Formula & Space group & Case & Functional & Remark & Result \\
\hline
Al-rich anti-phase boundary on the (1 1 1) plane with translation vector 1/2[1 $\bar{1}$ 1] in ScAl (CsCl structure) & - & - & RPBE & not checked against measurements & γ$_{APB}$ at μ_Al = μ_Al(elemental) 0.404 J/m^2 \\
slab model of the orthorhombic Pca21 Hf$_{0.5}$Zr$_{0.5}$O$_{2}$ (101) surface (free-standing, 8 cation layers) & - & in-plane cell relaxed, areas from the as-cut cell, no adsorbates, polar axis along [001], Hf and Zr on alternating planes, faces identified by the as-cut polarization & r²SCAN+rVV10 & not checked against measurements; the film left that phase as it relaxed, and what it became depends on the search & separation of cation layers 1 and 2 (layer 1 at the face with positive polarization charge) 1.795 Å; separation of cation layers 2 and 3 (layer 1 at the face with positive polarization charge) 1.977 Å; separation of cation layers 3 and 4 (layer 1 at the face with positive polarization charge) 1.992 Å; separation of cation layers 4 and 5 (layer 1 at the face with positive polarization charge) 1.951 Å; separation of cation layers 5 and 6 (layer 1 at the face with positive polarization charge) 1.997 Å; separation of cation layers 6 and 7 (layer 1 at the face with positive polarization charge) 1.953 Å \\
Al–Cs pair (neutral atoms, isolated) & - & lowest-lying state found, central collision (b = 0), energy in the centre-of-mass frame & scalar-relativistic Hartree-Fock & not checked against measurements & distance of closest approach at 1000 eV 0.556 Å; distance of closest approach at 3000 eV 0.3714 Å \\
Pca2₁ Hf$_{0.5}$Zr$_{0.5}$O$_{2}$ with 3.12% Ca on cation sites, compensated by vacancies on 1.56% of O sites & - & biaxially strained (+1%) (111) film, single Zr$_{16}$Hf$_{15}$CaO$_{63}$ SQS, coherent polarization reversal by exchange of the polar and nonpolar spacer layers & LDA & not checked against measurements & barrier height for polarization switching 46.3 meV per formula unit; energy of the switched state referenced to the as-built state, dopants staying on the same sites 15.8 meV per formula unit; P$_{sp}$ (half the switching charge along c) 50.3 μC/cm² \\
rutile modification of TiO$_{2}$ & - & (101) film clamped to the lattice of SnO2, space group Pc, the ideal rutile cell's axes & PBEsol & not checked against measurements & cell length a 4.754 Å; b lattice parameter 4.769 Å; cell parameter along the c axis 2.929 Å; V per formula unit 33.12 Å³; maximum deviation of the cell angles from 90° 3.9 deg \\
Rh-on-Rh(111) thermal ALD with Rh[MeC(NMe)2](CO)$_{2}$ and O$_{2}$ half-cycles & - & doses: 10 Pa for 2 s then 100 Pa for 10 s, with 5 s purges, Me-amd: N,N'-dimethylacetamidinate & a mean-field microkinetic model on rev-vdW-DF2 (worse than guessing on published processes) & this model missed its lab check; the model has no sink for the precursor's carbon, so any that stays limits growth; self-limited growth & net Rh deposition per ALD cycle at 300 °C 4.5 atoms/nm² \\
a-SiCN:H with 39 at.% H (modeled as Si$_{36}$N$_{22}$C$_{28}$H$_{54}$) & - & reaction Si-C + CH3OH → Si-OCH3 + H-C of one molecule with one Si-C bond, final state, single site selected for low E$_{TS}$, initially d(Si–C) = 1.92 Å, attacked Si bonded to 2 N + 2 C, leaving C to 1 H + 3 Si at θ = 93°, 102°, 146° from this bond & r²SCAN+rVV10 & the glass is a bond-switching model & net charge on the attacked Si by Bader partitioning 3.00 e; QTAIM charge of the leaving C atom -1.56 e; atoms-in-molecules (AIM) net charge of the molecule's oxygen -1.39 e; Bader charge on the transferred H atom 0.12 e \\
Al & Fm-3m & Ar on Al's site & PBEsol + defect scattering theory & - & specific residual resistivity (dilute limit) 3.97 μΩ cm per at.% \\
hydroxylated m-HfO$_{2}$($\bar{1}$11) (2.3 terminal OH and 2.3 μ-OH per nm²) & - & band of the antisymmetric Hf-O stretch of O bonded to two Hf (mixed with the antisymmetric Hf-O stretch of O bonded to three Hf; one mode per cell) at the reacting site after the step O-H* + O-HfCl3* → (O)2HfCl2* + HCl (earlier: HfCl4 binds at O-H and loses Cl as HCl), lateral cell size 1.3 nm² & PBEsol & such values missed their lab check in r2SCAN+rVV10; the product may have lower forms & harmonic frequency 804 1/cm \\
near-interface Si dangling-bond defect backed by one N and two C at nitrided SiO₂ on 4H-SiC(11-20) & - & 0.6 Å into the 4H-SiC from interface 2, total charge -1, reaction: Si-H + H in a bond of the channel → bare Si + H2 & r2SCAN & one path at one site in one model; the bonds that change differ from those named; the same calculation in HSE06 missed its lab check & forward reaction barrier 1.53 eV; activation energy for the reverse reaction, E$_{a}$,r 0.52 eV; ΔE$_{rxn}$ 1.01 eV \\
antipolar orthorhombic (Pbca) Hf0.5Zr0.5O2 with Al on 12.5% of the cation sites, Ge on 6.25% of the cation sites and compensating vacancies on 3.12% of the O sites & - & stress-free, one quasi-random Hf13Zr13Al4Ge2O62 cell & PBEsol & not checked against measurements; the polar phase is strongly distorted & relative energy with respect to the ferroelectric Pca2_1 phase -0.1 meV per formula unit \\
the Si adatom on Ir/Si-terminated MnP-type IrSi(010) & - & ideal cut & PBEsol & the same calculation in r2SCAN missed its lab check on pure metals' adatoms; the perfect crystal would probably distort at 0 K; this ideal face wouldn't be stable in equilibrium; the crystal distorts easily, so it may depend on the cell; may not be converged with the cell's size & activation energy for diffusion along [100] (formation + migration), stoichiometric crystal at 300 °C 1.54 eV; Q$_{⊥}$ (E$_{f}$ + E$_{m}$) for diffusion perpendicular to [100], stoichiometric crystal at 300 °C 1.72 eV \\
W on Mo's site in free-standing monolayer 2H-MoS2 & - & - & r²SCAN+rVV10 & not checked against measurements & formation energy for q = 0, chemical potentials from bcc W and bcc Mo 0.21 eV \\
wurtzite AlN & P63mc & Br on N's site & HSE06 & this charge state isn't settled & nearest-neighbour distance d$_{NN}$ of Br (neighbour: Al), charge +2 2.34 Å; bromine displacement from the lattice site in the +2 charge state 0.11 Å; nearest-neighbour distance d$_{NN}$ of Br (neighbour: Al), charge 0 2.35 Å; bromine displacement from the lattice site in the 0 charge state 0.12 Å; nearest-neighbour distance d$_{NN}$ of Br (neighbour: Al), charge -1 2.35 Å; bromine displacement from the lattice site in the -1 charge state 0.09 Å \\
H-covered Si(001)-2×1 with unrebonded SB steps & - & reaction SiH3(g) + H* → SiH4(g) (abstraction by a radical) at a surface Si atom at a step's edge, 4.73 nm² cell & transition-state theory on HSE06-D3(BJ)//r²SCAN+rVV10 with a CCSD(T) cluster correction & r2SCAN+rVV10 missed its lab check on barriers; a barrierless path may exist & log10(rate/s⁻¹) per free site from the gas at 1 Torr, 400 °C 4.1; log10(rate/s⁻¹) per free site from the gas at 1 Torr, 600 °C 4.0; log10(rate/s⁻¹) per free site from the gas at 1 Torr, 800 °C 4.1; log10(rate/s⁻¹) per free site from the gas at 1 Torr, 1000 °C 4.1 \\
amorphous Ta$_{2}$O$_{5}$ with 4.7 OH/nm² & - & reaction [C2H5O]* + Ru(EtCp)2 → EtCp* + [C2H5O]Ru(EtCp) (Ru(EtCp)2 = bis(ethylcyclopentadienyl)ruthenium) at a full inhibitor layer of ethanol (bound by EtOH + OH* → C2H5O* + H2O; 4.7 per nm²), lateral cell area: 1.27 nm² & HSE06-D3(BJ)//r²SCAN+rVV10 & not checked against measurements; one patch of a glass that a learned potential made; the separated products may be too high; the slab has a lower form & ΔE$_{rxn}$ (separated reactants → separated products) 2.68 eV \\